Simulation summary

With r²SCAN+rVV10, we obtain for CoCp2 adsorbed on bare TiN(111), ending in Ti (associative (non-dissociative) adsorption at 1.08 nm⁻²) (remark: partly dissociated, with a bond stretched by over 18%; may include a change of the slab's magnetic state; the slab's magnetism is unchecked; the slab's magnetism is probably much exaggerated) a surface distortion energy of 0.53 eV, a distortion energy of the adsorbate, E_dist,ads of 9.88 eV, an interaction term of the adsorption energy, with adsorbate and surface in their deformed geometries of -16.54 eV and a nonlocal correlation contribution to the adsorption energy (dispersion) of -1.05 eV. With DFT (r2SCAN), we obtain for a Ba_Hf-C_O pair in monoclinic HfO₂ (charge +2, on the O site with 3 Hf at 2.04 to 2.14 Å, atom: Hf with 6 O at 2.06 to 2.22 Å and 1 C at 2.39 Å, 2.3 Å from the defect) a QTAIM atomic charge of Hf in the ground state of 2.58 e and a defect-induced change in the Bader charge on hafnium of -0.07 e. With PBEsol on rescaled r²SCAN geometries, we obtain for cleavage fracture on (112̄0) planes in Mg (P6₃/mmc) (stepped fracture surface, lateral cell size 5.14 Å by 10.99 Å) (remark: not checked against measurements) a relaxed cleavage energy (sum over both faces, most stable structure found in r2SCAN) of 1.611 J m-2. With RPBE + harmonic transition-state theory on rescaled r²SCAN geometries and vibrations, we obtain for interstitial hydrogen diffusion in CoSi (P2₁3) (over-barrier hopping only, P_H₂ = 1 bar, extrapolated from the dilute limit, compound precipitation ignored) (remark: not checked against measurements; one hop wasn't confirmed by a DFT saddle, so a barrier may be higher) a log₁₀ of the permeability Φ (atoms m⁻¹ s⁻¹) at 100 °C of -5.8, a log₁₀ of the permeability Φ (atoms m⁻¹ s⁻¹) at 400 °C of 5.4 and a log₁₀ of the permeability Φ (atoms m⁻¹ s⁻¹) at 800 °C of 10.6. With PBEsol ΔSCF on r²SCAN+rVV10 geometries, we obtain for an F atom (in ClF; bonded to Cl) of reacted ClF3 (split into ClF2 (on O and Zn) and F (on Zn)) on fluorinated w-ZnO(101̄0), 11.9 F nm⁻² (adsorbed at a surface density of 0.75 × 10¹⁴ per cm²) (remark: its lab check passed, but had no case like this; the surface is metastable, as it has a lower form; other products may be lower; less sure, as electrons probably drifted into a level that the hole pulls down) a BE(F 1s) relative to E_vac of the surface prior to adsorption (single-line experimental calibration) of 692.48 eV. With hybrid DFT (HSE06), we obtain for the point defect Sc_B in cubic BAs (F4̄3m) (total magnetic moment 1 μB for q = +1 and 0 μB for q = 0) (remark: it has rearranged away from the named sites) an E(+/0) - E_VBM of 0.17 eV and an E_CBM - E(+/0) of 1.66 eV. With LAK on r²SCAN geometries, we obtain for 3C-SiC:Ti (F-43m, 1.56% of Si sites, [Ti] = 7.6×10²⁰ cm⁻³) (neutral dopants on a regular lattice, r2SCAN cell of the dopant-free crystal, SOC off) (remark: not checked against measurements) an E_V(doped) − E_V(undoped) with the host cores aligned of -0.045 eV, a spectral weight P_Km(k) of the valence band edge state of 98 %, a Ti character at the top of the valence band of 1.0 %, a conduction-band shift ΔE_c relative to the undoped crystal, aligned at the host cores of -0.010 eV, a spectral weight retained by the conduction band edge of 95 % and a proportion of the CBM wavefunction residing on Ti of 4.6 %. Calculations on WO₂Cl₂ adsorbed on Si-terminated tetragonal WSi₂(112) precovered with 4.0 N(CH₃)₂ per nm² (in-plane cell area 1.24 nm²) with RPBE//rev-vdW-DF2 (remark: the same calculation in rev-vdW-DF2 missed its lab check on clean surfaces; the surface itself rearranges; the layer rearranges into a higher form than its reference, and a lower one may exist; it may split as it lands) yield an E_ads − E_ads(clean surface), positive if weaker of 2.84 eV. With r²SCAN+rVV10, we obtain for the surface obtained from hydroxylated MgO(111) (13.1 bridging OH per nm²) by 6.6 OH-to-Br substitutions per nm² (surface area of 0.92 nm² per cell) (remark: a rebuilt layer, which a real surface needn't reach) a ⟨q_Bader⟩, added Br, CN_Mg = 1 of -0.81 e and a mean Br-Mg bond length for added Br bonded to 1 Mg of 2.418 Å. Calculations on the reaction CH3NH2* → CH2NH2* + H* on Si-terminated Mo5Si3(110) with RPBE//rev-vdW-DF2 yield an activation energy (E_a) relative to the adsorbed reactant state of 1.10 eV and a transition-state energy referenced to the vapour-phase reactant of 0.69 eV. With HSE06 ΔSCF on r²SCAN geometries, we obtain for an O atom (neighbours Ga at 1.80 Å (which has 4 O), Ga at 1.89 Å (5 O), In at 2.13 Å (6 O); 3.46 Å from the defect) at an O vacancy holding one H (charge +1; as H on metal; the missing O was bonded to 1 In, 2 Ga and 1 Zn; nearest metals Ga at 1.8 Å, Zn at 1.8 Å, In at 2.2 Å, Ga at 2.9 Å and In at 3.7 Å) in amorphous oxide with a metal composition of In:Ga:Zn = 2:1:1 (remark: not checked against measurements; a learned potential made the glass; without the cell's charged background, about 0.2 eV higher per unit of positive charge) an O 1s BE shift vs. mean O BE of the defect-free film of -0.31 eV. With HSE06 on r²SCAN geometries, we obtain for an O atom (bonded to 2 In and 2 Zn; 3.06 Å from the defect) at an O vacancy holding one H (charge +1; as H on metal; the missing O was bonded to 4 Zn; nearest metals Zn at 1.9 Å, Zn at 1.9 Å, Zn at 1.9 Å, Zn at 2.2 Å and Ga at 3.4 Å) in amorphous oxide with a metal composition of In:Ga:Zn = 5:1:6 (remark: such values missed their lab check; a learned potential made the glass; the sign means little, as η is near 1) a ¹⁷O C_Q of 1.41 MHz. With collision-limit rate theory on PBE0-D3(BJ)//ωB97X-D3(BJ), we obtain for the gas-phase ligand exchange Ni(CH2CHCH2)Cp + GeH4 → NiHCp + GeH3CH2CHCH2 (remark: not checked against measurements; no saddle was found, and the real rate may be far lower; needs a change of spin, so may be far slower; a second search found a slower path, over a saddle) a singlet-channel upper bound on log₁₀[k_∞(100 °C)/(cm³ molecule⁻¹ s⁻¹)] of -20.5, a singlet-channel upper bound on log₁₀[k_∞(200 °C)/(cm³ molecule⁻¹ s⁻¹)] of -17.3, a singlet-channel upper bound on log₁₀[k_∞(300 °C)/(cm³ molecule⁻¹ s⁻¹)] of -15.2 and a singlet-channel upper bound on log₁₀[k_∞(400 °C)/(cm³ molecule⁻¹ s⁻¹)] of -13.8. With r²SCAN+rVV10//rev-vdW-DF2, we obtain for solid Cu(C5H2F7N2)2 (C5H2F7N2 has SMILES N=C(C(F)=C([NH-])C(F)(F)F)C(F)(F)F) (molecular crystal, space group P21/c, 4 formula units per primitive cell) (remark: the same calculation in rev-vdW-DF2 missed its lab check on differences between like compounds) an enthalpy change on sublimation at 298 K of 141.7 kJ mol⁻¹. With DFT (r2SCAN), we obtain for an O atom (bonded to 2 Ga and 1 Zn; 3.59 Å from the defect) at an O vacancy (charge +2; the missing O was bonded to 1 Ga and 3 Zn; nearest metals Ga at 2.2 Å, Zn at 2.7 Å, Zn at 2.8 Å, Zn at 2.8 Å and Zn at 3.1 Å) in amorphous gallium zinc oxide with an atomic Ga:Zn ratio of 1:1 (remark: such values missed their lab check; a learned potential made the glass; includes a lasting rearrangement of the glass) a ¹⁷O C_Q of 5.30 MHz and a quadrupole asymmetry parameter η of 0.63. Calculations on the removal of one surface atom as NH3(g) on amorphous Si2N2O with 1.7 NH2, 3.4 OH and 3.4 NH per nm², after adsorbing 5.1 HF per nm² (1.18 nm² cell) with rev-vdW-DF2//r²SCAN+rVV10 (remark: not checked against measurements; a rebuilt layer, which a real surface needn't reach; an upper bound; one patch of a glass that a learned potential made; the starting surface has a lower form) yield an energy required for removal at the least strongly held site found, any ligands being taken from the surface of 0.64 eV.